First-principles data

DFT (PBEsol) gives nickel zirconium fluoride (NiZrF6) (Fm-3m) (biaxial ε_∥ = -0.75%, (001) plane) a V/N of 16 A^3/atom.

DFT (r2SCAN) gives HfPt5 (Cmmm) a V/N of 16 A^3/atom.

DFT (LDA) predicts that SrCaAl2 (Amm2) has a V/N of 27 A^3/atom.

DFT (PBEsol) gives Th4N4Br3Cl (I4mm) a V/N of 20 A^3/atom.